* O-covered TiN(111) (1 ML O in the sites the next N layer would occupy), 1/3 of the O carrying H, reaction OH* + aniline → NHPh* + H2O, 0.93 nm² cell: r2SCAN+rVV10 final-state (FS) bond length of the new Ti–N bond 2.26 Å